Calculated properties

| Compound | Symmetry | Functional | Result |
|---|---|---|---|
| orthorhombic AgHgSI | Pmma, #51 | r2SCAN+D4 | density-of-states mass of the electrons 0.28 mₑ; electrons' least distance to the next band, among the states near their edge 0.70 eV; electron mass in the lightest direction 0.25 mₑ; electron mass in the heaviest direction 0.37 mₑ; electrons' distance to the next band at their edge 0.80 eV; density-of-states mass of the holes 3.72 mₑ |
| tetragonal NaTi2N3 | I4/mmm, #139 | DFT-r2SCAN | density-of-states mass of the electrons 1.13 mₑ; electron mass in the lightest direction 0.25 mₑ; electrons' distance to the next band at their edge 2.40 eV; density-of-states mass of the holes 1.24 mₑ; hole mass in the lightest direction 0.55 mₑ; hole mass in the heaviest direction 1.03 mₑ |
| tetragonal HgIn2Se4 | I-4, #82 | r2SCAN+rVV10 | density-of-states mass of the electrons 0.12 mₑ; electron mass in the lightest direction 0.11 mₑ; electron mass in the heaviest direction 0.16 mₑ; electrons' distance to the next band at their edge 1.89 eV; density-of-states mass of the holes 1.38 mₑ; hole mass in the lightest direction 0.61 mₑ |
| cubic RbTeO3 | Fm-3m, #225 | DFT-r2SCAN | density-of-states mass of the electrons 0.53 mₑ; electron mass in the lightest direction 0.21 mₑ; electron mass in the heaviest direction 0.21 mₑ; density-of-states mass of the holes 3.58 mₑ; hole mass in the lightest direction 0.55 mₑ; hole mass in the heaviest direction 0.55 mₑ |
| Ca2FeN2 | C2/m | DFT-r2SCAN | density-of-states mass of the electrons 2.69 mₑ; electron mass in the lightest direction 0.45 mₑ; electron mass in the heaviest direction 5.40 mₑ; electrons' distance to the next band at their edge 0.20 eV; density-of-states mass of the holes 3.06 mₑ; hole mass in the lightest direction 1.00 mₑ |
| trigonal LuAsOI | P-3m1, #164 | DFT-r2SCAN | density-of-states mass of the electrons 0.20 mₑ; electron mass in the lightest direction 0.11 mₑ; electron mass in the heaviest direction 0.89 mₑ; electrons' distance to the next band at their edge 1.04 eV; density-of-states mass of the holes 2.59 mₑ; hole mass in the lightest direction 1.00 mₑ |
| triclinic SnGe2O5 | P-1, #2 | DFT-r2SCAN | density-of-states mass of the electrons 0.95 mₑ; electron mass in the lightest direction 0.60 mₑ; electron mass in the heaviest direction 1.53 mₑ; electrons' distance to the next band at their edge 1.79 eV; density-of-states mass of the holes 3.79 mₑ; hole mass in the lightest direction 0.99 mₑ |
| tetragonal BaAgCuGeSe4 | I-4, #82 | DFT-r2SCAN | density-of-states mass of the electrons 0.18 mₑ; electron mass in the lightest direction 0.15 mₑ; electron mass in the heaviest direction 0.27 mₑ; electrons' distance to the next band at their edge 2.26 eV; density-of-states mass of the holes 1.18 mₑ; hole mass in the lightest direction 0.96 mₑ |